rev-vdW-DF2 gives the reaction RhO(EtCp)* → RhO* + (EtCp)* on Rh(211) (remark: the saddle has no imaginary mode on a rigid slab; the barrier may be far too high, as the path may not begin at the reactant's lowest pose) a stretched Rh-C bond length in the TS geometry (bond breaking) of 2.92 angstrom, a net adsorbate charge at the transition state from Bader analysis of -0.71 e and a zero-point energy contribution to the forward activation barrier of -0.05 eV.

ωB97M-V//PBE0-D3(BJ) predicts that the gas-phase reaction HfCl3(OtBu) → HfCl3(OH) + Me2C=CH2 (remark: not checked against measurements) has a ΔH‡ (298 K), one step of 205.9 kJ/mol, an activation Gibbs energy ΔG‡ at 298 K and 1 bar for a single step of 201 kJ/mol, an activation Gibbs energy ΔG‡ at 500 K and 1 bar for a single step of 198 kJ/mol and an activation Gibbs energy ΔG‡ at 700 K and 1 bar for a single step of 195 kJ/mol.

optB88-vdW//rev-vdW-DF2 predicts that bond scission in adsorbed Si<sub>2</sub>H<sub>6</sub> to give 2 SiH<sub>3</sub>* on the Ni/Si-terminated surface of NiSi(111) (remark: not checked against measurements) has an energy of reaction with all species adsorbed separately of -1.60 eV.

LAK ΔSCF on r2SCAN geometries predicts that an O atom (neighbours Ga at 1.83 Å (which has 4 O), Ga at 1.96 Å (6 O), In at 2.16 Å (6 O)) in amorphous indium gallium oxide with an atomic In:Ga ratio of 2:1 (undefected host, quenched structure no. 2) (remark: not checked against measurements; a learned potential made the glass) has a core-electron binding energy shift ΔCEBE of O 1s from the O mean in the defect-free film of 0.63 eV.

scalar-relativistic Hartree-Fock gives an isolated pair of neutral Li and Ne atoms (lowest electronic state found, relative to the separate atoms) (remark: not checked against measurements) an interatomic potential energy U(r) at r = 0.05 Å of 6308.5 eV, an interatomic potential energy U(r) at r = 0.07 Å of 4060.6 eV, an interatomic potential energy U(r) at r = 0.1 Å of 2458.9 eV, an interatomic potential energy U(r) at r = 0.125 Å of 1747.1 eV, an interatomic potential energy U(r) at r = 0.15 Å of 1291.5 eV and an interatomic potential energy U(r) at r = 0.2 Å of 761.4 eV.

r2SCAN on r2SCAN+rVV10 geometries predicts that an F atom (in F3Si; bonded to Si) of reacted SiF4 (split into F3Si (on W) and F (on W)) on bare W(110) (coverage 0.88 per nm²) (remark: other products may be lower) has a ground-state Bader charge of F of -0.84 e, a Bader charge on F in the core-hole state, including the charge of the hole of -0.05 e and a core-hole-induced increase in the adsorbate's Bader electron count (overestimates CT) of 0.62.

HSE06 hybrid DFT gives a silicon–vacancy defect pair (Si<sub>Hf</sub>–v<sub>O</sub>) in monoclinic HfO<sub>2</sub> [#14] (charge +1, spin 1/2, on the O site with 3 Hf at a mean 2.08 Å, about C1 symmetry, nucleus: O with 4 Hf at 2.11 to 2.30 Å, 2.11 Å from the atom with the most spin) (remark: this charge is never the stable one) a ¹⁷O A-tensor eigenvalue of smallest magnitude of -10.1 MHz, a principal component of A(¹⁷O) with the second-largest magnitude of -10.3 MHz, an oxygen-17 hyperfine interaction tensor eigenvalue farthest from zero of -15.6 MHz and a core correction A<sub>1c</sub> to the ¹⁷O Fermi-contact hyperfine coupling of 1.11 MHz.

transition-state theory on r2SCAN+rVV10 gives the reaction Ge2H6(g) → Ge2H5* + H* (dissociative adsorption) at two bonded surface atoms (bare Si and bare Si) on Si(110) surface with its remaining dangling bonds terminated by H (1.25 nm² supercell) (remark: this method missed its lab check on barriers) a lg(k/s⁻¹), adsorbed state → TS, at 800 °C of 11.4 and a lg(k/s⁻¹), adsorbed state → TS, at 1000 °C of 11.6.

a collision-limit estimate on PBE0-D3(BJ) gives the gas-phase reaction Si(NMe2)2(OiPr)2 → Si(NMe2)2(OiPr) + OiPr (remark: not checked against measurements) a log10(k∞,max/s⁻¹) at 200 °C of -33.3, a log10(k∞,max/s⁻¹) at 300 °C of -23.8 and a log10(k∞,max/s⁻¹) at 400 °C of -17.1.

transition-state theory on optB88-vdW//r2SCAN+rVV10 predicts that MoCl5 adsorbed on a full inhibitor layer of trimethoxy(phenyl)silane (bound by SiPh(OMe)3 → SiC8H11O2* + CH3O*; 1.1 per nm²) on TiN(100) (clean surface) (1.78 nm² supercell, gas pressure 10 Pa) (remark: not checked against measurements; its electronic state is in doubt; with estimated vibrations) has a log10 of the equilibrium fractional coverage by the intact molecule at 400 °C, ignoring reactions of 0.0.

r2SCAN meta-GGA gives an In atom (bonded to 5 O; 2.80 Å from the defect) at interstitial H (charge -1; as a hydroxyl; nearest metals Zn at 2.5 Å, In at 2.7 Å, In at 2.8 Å, Ga at 2.9 Å and Zn at 2.9 Å) in amorphous In-Ga-Zn oxide (In:Ga:Zn = 2:2:1) (remark: not checked against measurements; a learned potential made the glass; it may ionize in a larger cell; metals trap two of the electrons, and in HSE06 such forms are almost never as stable as charge +1; includes a lasting rearrangement of the glass; without the cell's charged background, about 0.2 eV higher per unit of positive charge; with the core hole its sign may differ) an initial-state In 1s binding energy relative to the average for indium in the defect-free film of 0.55 eV and an initial-state ΔBE(In 1s) vs. the same atom without the defect of 0.27 eV.

rev-vdW-DF2 gives Al(EtCp)Cl2 adsorbed on Al/Ir-terminated IrAl(110) (remark: this method missed its lab check) a surface binding energy of the adsorbate, E<sub>b</sub> (negative if bound) of -3.17 eV and a formation energy taking Al(s), CH<sub>4</sub>(g), HCl(g) and H<sub>2</sub>(g) as the reference states of 1.55 eV.

r2SCAN+rVV10 predicts that a freestanding (111)-oriented Hf<sub>0.5</sub>Zr<sub>0.5</sub>O<sub>2</sub> thin film 5 cation layers thick, cut from the ferroelectric orthorhombic Pca2_1 phase (polarization along the c axis, alternating Hf/Zr layers, coverage of 6 H<sub>2</sub>O per 45 Å² on each surface) (remark: not checked against measurements) has a deviation of the cation interplanar spacing d_1,2 from its bulk value (planes indexed from the surface with positive polarization charge) of 0.8 %, a deviation of the cation interplanar spacing d_2,3 from its bulk value (planes indexed from the surface with positive polarization charge) of 0.6 %, a deviation of the cation interplanar spacing d_3,4 from its bulk value (planes indexed from the surface with positive polarization charge) of 0.5 % and a deviation of the cation interplanar spacing d_4,5 from its bulk value (planes indexed from the surface with positive polarization charge) of 0.3 %.

scalar-relativistic CCSD(T) predicts that an isolated neutral Li–Pb atom pair (lowest state found, head-on (180° c.m. scattering), c.m. energies) (remark: not checked against measurements; lacks spin-orbit coupling, which matters here) has a r<sub>min</sub> at 1 eV of 1.826 angstrom, a r<sub>min</sub> at 3 eV of 1.661 angstrom, a r<sub>min</sub> at 10 eV of 1.373 angstrom, a r<sub>min</sub> at 30 eV of 1.083 angstrom and a r<sub>min</sub> at 100 eV of 0.800 angstrom.

HSE06 on r2SCAN geometries gives a Ga atom (neighbours O at 1.79, 1.82 and 1.82 Å; nearest metal Ga at 3.27 Å; 1.83 Å from the defect) at an O vacancy (charge +1; the missing O was bonded to 2 Ga and 1 Zn; nearest metals Ga at 1.7 Å, Ga at 1.8 Å, Zn at 3.3 Å, Ga at 3.9 Å and In at 3.9 Å) in amorphous InGaZnO<sub>4</sub> with a low mass density of 5.24 g cm⁻³ (remark: not checked against measurements; a learned potential made the glass; this method's Ga and In couplings were 30 to 70% too small in two measured radicals; the isotropic part lacks core polarization; this form is never the stable one in HSE06) a ⁶⁹Ga isotropic hyperfine coupling constant of 310 MHz, a ⁶⁹Ga principal HFCC (smallest in magnitude) of 282 MHz, a ⁶⁹Ga hyperfine tensor eigenvalue of second-largest magnitude of 283 MHz and a ⁶⁹Ga hyperfine principal value (largest in magnitude) of 365 MHz.

binary-encounter-Bethe (BEB) theory on Hartree-Fock orbitals with an ωB97M-V threshold predicts that gaseous IrCp(CO)(NCMe) (name: (acetonitrile)(carbonyl)(cyclopentadienyl)iridium) (remark: not checked against measurements; Hartree-Fock's electronic state may differ from DFT's) has an electron-impact total ionization cross section (TICS) at 50 eV of 25.0 Å², an electron-impact total ionization cross section (TICS) at 70 eV of 26.5 Å², an electron-impact total ionization cross section (TICS) at 100 eV of 25.9 Å², an electron-impact total ionization cross section (TICS) at 200 eV of 20.8 Å², an electron-impact total ionization cross section (TICS) at 500 eV of 12.4 Å² and an electron-impact total ionization cross section (TICS) at 1000 eV of 7.55 Å².

ωB97M-V/SMD//B3LYP-D4 predicts that the cleavage of the Ge–Si bond by aqueous HF<sub>2</sub>⁻ in the Ge(SiH<sub>3</sub>)(OH)<sub>2</sub>-SiH<sub>3</sub> cluster model of SiGe (2 additional explicit H₂O, etchant at 1 mol L⁻¹, associative reaction path) (remark: this method missed its lab check) has an electronic energy change on forming the reactant complex from the isolated reactants of -38.3 kJ/mol, an E<sub>elec</sub> rel. to isolated reactants (TS1, Ge-F formation, 3 × H transfer) of 11.1 kJ/mol, an electronic energy of INT (adduct) relative to infinitely separated reactants of -21.6 kJ/mol, a ΔE<sub>el</sub>(TS2, Ge–Si cleavage + 2 H transfers) vs. separated reactants of 85.6 kJ/mol and a product complex (PC) electronic energy relative to infinitely separated reactants of -89.1 kJ/mol.

HSE06 ΔSCF gives a Si atom (bonded to 4 Si at 2.39 to 2.55 Å; 0.8 Å from the defect's centre; 4.2 Å into the Si from the interface) at a Si vacancy (charge -1; spin moment 1 μB; 4.8 Å into the Si from the interface) in a stack of structural model 3 of SiO<sub>2</sub> on (001)-oriented Si (remark: atoms' shifts narrowly missed their lab check; one small model of the interface; the mean of any spin-split line; atoms move off their sites; the frozen core made Si's shifts 12% too large in test molecules) a change in the same atom's Si 2p binding energy on introducing the defect of 0.29 eV.

ωB97X-D3(BJ) predicts that gaseous Mg(NHMe)2 (name: bis(methylamido)magnesium) has a Hirshfeld charge of the magnesium atom of 0.70 e and a Hirshfeld charge on each methylamido ligand of -0.35 e.

r2SCAN meta-GGA gives bcc Mo Σ23 asymmetric GB (40.5°, (5 -14 3)/(-5 -13 6)) with an interstitial C atom (site 1 of 82, sorted from most to least stable with an ML potential, 0.66 solute atoms nm⁻²) (remark: not checked against measurements) an E<sub>seg</sub> relative to the most stable site in bulk Mo (negative if bound) of -2.64 eV.

GGA-PBEsol predicts that a 5-atom Mo cluster on bare C54-TiSi2(001) (lowest-energy structure found, unreacted with the surface) (remark: the same calculation in r2SCAN+rVV10 missed its lab check; rests on an intact structure that is metastable against reacting with the surface; the thin slab distorts; the surface is metastable, as it has a lower form) has an E<sub>b</sub> = [n E<sub>adatom</sub>/slab − E<sub>cluster</sub>/slab − (n − 1) E<sub>slab</sub>]/n of 0.88 eV, an adatom detachment energy (one atom, final state an isolated adatom) of 0.89 eV, a ΔE per atom relative to bulk metal of 1.21 eV, a cohesive energy per atom of the adsorbed cluster, including its bonding to the surface, vs. free atoms (positive = bound) of 5.91 eV and a fragmentation energy into adsorbed clusters of 3 and 2 atoms of 1.81 eV.

ωB97M-V//ωB97X-D3(BJ) predicts that gaseous H2 (name: hydrogen) has a contribution of hydrogen 1s atomic orbitals to the molecular orbital that loses an electron on vertical ionization of 98 % and an rms radius of the hole orbital for vertical ionization of 0.9 angstrom.

CCSD(T)//ωB97X-D3(BJ) gives the gas-phase ion-pair formation e⁻ + AlHEt → AlEt⁺ + H⁻ + e⁻ (remark: not checked against measurements) a 0 K thermochemical limit for the reaction of 8.82 eV.

rev-vdW-DF2 gives an ordered monolayer of the amine C18H39N (R-NH2 → RNH2*, R = octadecyl) on bare anatase TiO2(101) (5.17 molecules per nm², 2 per cell) a number of gauche defects in the chains of 0 per cell, an average number of bonds formed with the substrate of 1 per molecule and an average N–Ti bond length (molecule–surface) of 2.33 angstrom.

ωB97M-V//ωB97X-D3(BJ) predicts that gaseous Hf(NH2)(NMe2)2 (name: amidobis(dimethylamido)hafnium) has a Hf 5d contribution to the orbital occupied by the extra electron at the optimized anion geometry of 47 %, a Hf 6s contribution to the orbital occupied by the extra electron at the optimized anion geometry of 39 %, a fraction of the excess-electron orbital not spanned by the occupied free-atom shells at the anion equilibrium geometry of 8 % and a r.m.s. radius of the attached electron's orbital in the geometry-optimised anion of 2.5 angstrom.

RPBE//rev-vdW-DF2 predicts that loss of one H atom from adsorbed CH<sub>3</sub>CCH to the surface, forming CH<sub>3</sub>CC* and H*, on Si-terminated NiSi<sub>2</sub>(111) (remark: not checked against measurements) has an energy of reaction with all species adsorbed separately of 0.59 eV.

r2SCAN+rVV10 + spin-orbit coupling gives Co on W's site in free-standing monolayer 2H-WSe2 (remark: such values missed their lab check) a (2-/-) CTL above the VBM of 1.70 eV, a (2-/-) CTL below the CBM of -0.29 eV and an ε(-1/-2) vs. vacuum of -3.39 eV.

LAK on r2SCAN geometries gives a Ga atom (bonded to 4 O; 4.00 Å from the defect) at an O vacancy (charge 0; the missing O was bonded to 3 Ga; nearest metals Ga at 1.5 Å, Ga at 1.7 Å, Ga at 2.6 Å, Ga at 3.4 Å and Zn at 3.4 Å) in a-InGaZnO (In:Ga:Zn = 1:2:1) (remark: such values missed their lab check; a learned potential made the glass) a quadrupole interaction constant C_Q of the ⁷¹Ga nucleus of -18.2 MHz.

HSE06 hybrid DFT gives a fluorine–magnesium defect pair (F<sub>O</sub>–Mg<sub>Al</sub>) in corundum (Al<sub>2</sub>O<sub>3</sub>) (energetically preferred configuration in each charge state) (remark: the pair may not be bound; a charge isn't stable at this strain; not checked against measurements) a change in defect formation energy at +2% biaxial strain in the (001) plane for charge state -2, with the Fermi level at the VBM of -1102 meV.

a collision-limit estimate on PBE0-D3(BJ) gives the gas-phase reaction Ru(MeCp)(dmpd) → Ru(MeCp) + dmpd (dmpd: 2,4-dimethylpentadienyl) (remark: not checked against measurements) a log10(k∞,max/s⁻¹) at 200 °C of -33.3, a log10(k∞,max/s⁻¹) at 300 °C of -23.8 and a log10(k∞,max/s⁻¹) at 400 °C of -17.1.

scalar-relativistic MP2 gives an isolated pair of neutral P and Xe atoms (lowest electronic state found, relative to the separate atoms) (remark: not checked against measurements) an interatomic potential energy U(r) at r = 1 Å of 157.9 eV, an interatomic potential energy U(r) at r = 1.1 Å of 110.6 eV, an interatomic potential energy U(r) at r = 1.2 Å of 77.67 eV, an interatomic potential energy U(r) at r = 1.3 Å of 54.08 eV, an interatomic potential energy U(r) at r = 1.4 Å of 37.31 eV and an interatomic potential energy U(r) at r = 1.5 Å of 25.60 eV.

B3LYP-D4/C-PCM gives the second transition state in the aqueous cleavage of the Si-O bond of SiF2-O in the ring SiF2O(SiH2O)2 (a cluster model of strained SiO2) by HF2⁻ (3 further explicit waters, etchant at 1 mol/L, associative path; at this point: Si-O forms and H transfer) a Si–O distance to the leaving group of 1.717 angstrom, a modulus of the imaginary frequency ω<sub>i</sub> of 67 cm^-1, a d(Si–O) of the forming bond of 3.116 angstrom and a forming bond–leaving group bond angle of 75 deg.